Formula, Symmetry, System, Method, Remark, Result, experiment
Na4SeSO8, F222, -, MACE-MPA-0 (machine-learned potential), -, transverse elastic wave velocity in the polycrystal 2.687 km/s; elastic Debye temperature θ_D 369.2 K, -
orthorhombic titanium monoselenide, Pnma, "(0 0 1) surface, 15.7 Å slab", r²SCAN, -, work function Φ 3.94 eV, -
hexagonal thorium monosilicide, P6_3/mmc, -, r2SCAN+SOC, -, mean density of states in a window of roughly ±0.4 eV centred on E_F 0.432 states/eV per atom, -
trigonal bismuth telluroiodide, P3m1, "sheet, 1 layer thick", HSE06@PBE, -, computed band gap 2.11 eV, "bulk BiTeI (P3m1): optical gap 0.45 eV (295 K, indirect edge, includes energy of participating phonon, absorption edge)"
monoclinic HfSn3S8, Cm, "Bi atom occupying a Sn lattice site (site 3 of 3), on 1 of 6 sublattice sites", PBE+D3(BJ), doubtful: it relaxed to a cell whose proportions differ from the given one's by over 8%, substitution energy 1.31 eV, -
orthorhombic Al4NAs2Sb, Pmm2, "Si atom occupying an As lattice site (site 1 of 2), on 1 of 8 sublattice sites", PBEsol, -, mean density of states in a window of roughly ±0.4 eV centred on E_F 0.136 states/eV per atom, -
copper, -, "(1 1 1) surface, 6.2 Å slab", PBEsol, -, specific surface energy 1.70 J/m2, "Cu (Fm-3m): mean surface energy 1.67 J/m² (solid-vapour, used for boundary data at 1065 C)"
orthorhombic Ti3Nb2N5, Immm, "(0 0 1) surface, 7.6 Å slab", PBEsol, -, mean nearest-neighbour (NN) spacing 2.078 Å; slab thickness between the outermost nuclei 6.021 Å; minimum atomic pair distance r_min 2.069 Å, -